First-principles data

DFT-PBE predicts that Y4AsO4Cl in No. 12 has an a-axis length of 13.67 Å, a unit-cell parameter b of 3.860 Å, a c lattice constant of 7.849 Å, a mass per unit volume of 4.814 g cm⁻³, a mean distance to the closest neighbouring atom of 2.376 Å and a cell angle beta (conventional cell) of 118.0 deg.
PBE+U gives Mn4PdO5 in P2/m an a-axis length of 5.185 Å, a unit-cell parameter b of 5.607 Å, a c lattice constant of 9.103 Å and a cell angle beta (conventional cell) of 104.8 deg.
DFT-r2SCAN predicts that ordered Co2Si0.25Ge0.75 in No. 187 has an a-axis length of 3.929 Å, a c lattice constant of 9.848 Å, a mass per unit volume of 9.047 g cm⁻³, a mean distance to the closest neighbouring atom of 2.322 Å, a minimum first-shell coordination distance d_min of Ge of 2.269 Å and a distance from germanium to the furthest atom in its first coordination sphere of 2.613 Å.
When unstrained SiC (4-layer polytype, P63mc) is measured, the density is 3.2 g/cm³ (ceramic, sintered, mixed 4H/6H, powder with 1.69 wt% O). When unstrained SiC (4H, P63mc) is measured, a = 3.07 Å (300 K). DFT-PBE gives 4H-SiC (+3% [0001] uniaxial strain) an a-axis length of 3.087 Å, a c lattice constant of 10.43 Å, a mass per unit volume of 3.092 g cm⁻³, a mean distance to the closest neighbouring atom of 1.901 Å, a minimum first-shell coordination distance d_min of C of 1.900 Å and a distance from carbon to the furthest atom in its first coordination sphere of 1.950 Å.